{"compound": "BeBrCl₃Cu₂", "space_group": "Cm", "system": "-2.4% equibiaxial strain in (010)", "method": "PET-OMat-S (machine-learned potential)", "V/N [Å³ per atom]": 21.1}
{"compound": "Pt₆SbSn", "space_group": "Fm3̄m", "method": "DFT (PBEsol)", "V/N [Å³ per atom]": 16.2}
{"compound": "aluminium nitride", "space_group": "R3m", "method": "DFT (r2SCAN)", "G_VRH [GPa]": 134.2, "Young's modulus E in the Hill approximation [GPa]": 332.6, "energy difference ΔE with respect to the wurtzite phase [meV atom⁻¹]": 15.07, "polycrystalline Poisson's ratio ν (Hill average)": 0.239, "Vickers hardness (empirical model) [GPa]": 20.26, "measured": "AlN (P63mc): shear modulus 131 GPa, Young's modulus 300 GPa (ceramic, 95% purity, zero open porosity); AlN (hexagonal, P63mc): Poisson's ratio 0.25 (ceramic), Vickers hardness 1200 kgf/mm²"}
{"compound": "NiPtRuTa", "space_group": "Pmmm", "method": "DFT (LDA)", "density of states N(E) averaged over approximately EF ± 0.2 eV [states/eV per atom]": 0.764, "average Fermi velocity [10⁵ m/s]": 2.906}